Within DFT-LDA, Sn2STe (Pm) (on the lattice of Ge2STe) (remark: doubtful) is found to have a mean magnitude of the group velocity on the Fermi surface of 4.524 10⁵ m/s.
PdAgCuSb (P3m1, no. 156) was studied in RPBE, where its mean density of states in a window of roughly ±0.2 eV centred on EF equals 0.389 states/eV per atom.
Heusler TiAlRu2 was studied in PET-MAD-S 1.6 (machine-learned potential), where its lowest Γ-point phonon frequency excluding acoustic modes (imaginary reported as negative) equals 205.8 cm^-1.
LaLuO3 (R-3c, no. 167) (at 4 GPa) was studied in GGA-PBE, where its calculated band gap Eg equals 3.88 eV. When LaLuO3 (perovskite, Pnma) at ambient pressure is measured, the optical gap is 5.6 eV.